First-principles data

compound; system; method; remark; result
O dangling bond (one Hf back-bond) near the a-HfO2/1L-WSe2 interface; 1.3 Å into the amorphous HfO2 from interface 1; HISS; "one site in one model; the same calculation in HSE06 missed its lab check"; effective correlation energy U (charge 0) -0.11 eV
ScBr3* + AlH2* → AlH2Br* + ScBr2* step on the (111) surface of Al3Sc with mixed Al/Sc termination; -; rev-vdW-DF2; this method missed its lab check; activation barrier from the separately adsorbed reactants 1.51 eV
atomic H on Cp-precovered Ru(0001) (1.9 Cp/nm²); 1.59 nm² cell; r²SCAN+rVV10//rev-vdW-DF2; the same calculation in rev-vdW-DF2 missed its lab check on clean surfaces; formation energy (against H2(g)) -0.69 eV
H2O2 + Cl → OOH + HCl reaction with all species adsorbed on Rh(111); -; RPBE//rev-vdW-DF2; "not checked against measurements; a bond is so stretched that an adsorbate may be little more than its pieces"; reaction energy (each species adsorbed separately) 1.19 eV
Ge DB (Ge_2Si back-bonded) near SiO2/relaxed Si0.25Ge0.75(001); 0.5 Å into the Si0.25Ge0.75 from interface 2, total charge 0, reaction: Ge• + H2 → Ge-H + H; r²SCAN; "one path at one site in one model; the released atom ends up bonded, not free; the same calculation in HSE06 missed its lab check"; reverse barrier 0.92 eV
O2 molecule at an interstitial site in amorphous InGaZnO with an In:Ga:Zn ratio of 5:1:6; at a site beside a void where it rests at charge 0 as a triplet O2 molecule, with O bonded to no metal, and O bonded to no metal, Fermi level at the conduction band minimum, against O2 gas; DD-PBE0; "a learned potential made the glass; not checked against measurements, and a related check on crystals missed; without dispersion; one site in one model"; "formation energy (charge 0) 0.78 eV; formation energy (charge -1) -0.24 eV; formation energy (charge -2) -0.28 eV"
a single Co adatom on Co(0001) with Ni in a quarter of its top layer; -; RPBE; the added element's arrangement is assumed; "distance to the nearest Co atom (at the easiest hop's saddle) 2.21 Å; height above the clean surface's outermost atom (at the easiest hop's saddle) 1.74 Å; Bader charge (at the easiest hop's saddle) 0.09 e; magnitude of its Hirshfeld spin moment (at the easiest hop's saddle) 2.21 μB"
amorphous InGaZnO4; "O atom (bonded to 1 In, 1 Ga and 1 Zn; 3.97 Å from the defect) at interstitial H (charge -1; as H on metal; nearest metals In at 1.8 Å, In at 2.0 Å, Ga at 2.7 Å, Zn at 2.7 Å and Zn at 3.0 Å)"; r²SCAN; "such values missed their lab check; a learned potential made the glass; usually not the lowest form at this charge; includes a lasting rearrangement of the glass"; "quadrupole coupling C_Q of ¹⁷O 4.30 MHz; field-gradient asymmetry η 0.32"
fluorinated monoclinic ZrO2(-111), with 18.0 F per nm²; etch step HBr(g) → Br (on 1 Zr) + H (on 1 O) (HBr splitting its H-Br bond, starting over Zr and O), 1.33 nm² cell; RPBE//r²SCAN+rVV10; "not checked against measurements; the surface is metastable, as it has a lower form"; adsorption energy before reaction (negative if bound) 0.26 eV
gas-phase dissociation GaMe(NiPr2) → GaMe + NiPr2; -; B2GP-PLYP-D3(BJ)//ωB97X-D3(BJ); not checked against measurements; bond dissociation energy at 0 K 1.60 eV
CO on alpha-cristobalite SiO2(101) bearing 4.9 surface F per nm²; coverage 0.61 per nm², intact; RPBE-D3//r²SCAN+rVV10; not checked against measurements; adsorption energy (negative if bound) -0.15 eV
an extra K atom in amorphous ZrO2; Fermi level at mid-gap; HSE06 on r²SCAN geometries; "not checked against measurements; a learned potential made the glass"; most stable charge state 1 e
amorphous HfO2 film surface carrying 6.7 fluorine atoms per nm²; reaction Hf* + PMe3(g) → Hf(PMe3)* at a top Hf atom (originally bonded to 5 F and 1 O), 1.19 nm² cell; HSE06-D3(BJ)//r²SCAN+rVV10; "not checked against measurements; a state may be metastable; one patch of a glass that a learned potential made; the surface is metastable, as it has a lower form"; reaction energy of the ligand's uptake -1.40 eV
fluorinated monoclinic ZrO2(-111) surface at a F coverage of 18.0 nm⁻²; reaction Zr* + 4 F* + 4 Hhfac(g) → Zr vacancy + Zr(hfac)4(g) + 4 HF(g) at a top Zr atom (originally bonded to already come out onto the surface, 6.4 Å from its site, and has 6 F), in a rebuilt form of the surface, 1.33 nm² cell; r²SCAN+rVV10; "this method missed its lab check on which materials etch; the surface has many rebuilt forms, and lower ones may exist; the surface is metastable, as it has a lower form"; overall reaction energy per atom removed 1.92 eV
Co(iPr-dad) adsorbed on Al/Co-terminated CoAl(110); iPr-dad: 1,4-diisopropyl-1,4-diazabutadiene; optB88-vdW//rev-vdW-DF2; the same calculation in rev-vdW-DF2 missed its lab check; formation energy (against Co(s), CH4(g), NH3(g) and H2(g)) 6.40 eV
wurtzite AlN with 50% In on the cation sublattice; stress-free, one quasi-random Al24In24N48 cell, single domain; LDA; not checked against measurements; "elastic constant C11 294 GPa; elastic constant C12 128 GPa; elastic constant C13 105 GPa; elastic constant C33 304 GPa; elastic constant C44 74 GPa"